Computed values

Compound  Symmetry  System  Theory  Remark  Result
InMgSr3  Cmcm, No. 63  (001) surface plane, 8.7 Å slab  PBEsol  -  work function 2.97 eV
Mg3Cd2ZnSe6  P3m1  As substituting for Se (next to 1 Mg and 3 Zn), 1 in 24  PBEsol  doubtful: the cell isn't fully relaxed  net spin moment of the cell 0.777 μB; largest spin moment on one atom 0.234 μB
MoWS3Se  C2/m, No. 12  2D form, 3-layer  LDA  -  electron effective mass 0.48 m_e
GaAlIn3P5  Pm, No. 6  -  LDA  doubtful: it includes the strain energy of another functional's geometry  formation energy -0.30 eV/atom
Cu2AgAu2Pd2  C2/m, No. 12  -  EAM (force field)  -  volume 14.9 Å³/atom
Ga6Te3SeS2  Cm, No. 8  -  LDA  doubtful: it includes the strain energy of another functional's geometry  formation energy -0.45 eV/atom
D0c AlPt3  -  Pd dopant on an Al site (Pd_Al), 25% Pd doping  PBEsol+DMFT  -  largest lasting moment of a d shell in the paramagnet 0.079 μB; largest instantaneous moment of a d shell 0.818 μB
LuHCl  R-3m, No. 166  2D form, 3-layer  rVV10  -  density of states within about 0.2 eV of the Fermi level 0.145 states/eV per atom